Zn2SnS4 (I-42m)
functional: HSE06
magnetization M: 0.00 μB/atom

C2CaNi (111) (Amm2), NM calculation
functional: r2SCAN
specific surface energy: 1.31 J/m2